When PtHgIn [F-43m, No. 216] is calculated with DFT-r2SCAN, the volume per atom is 22.0 Å³/atom.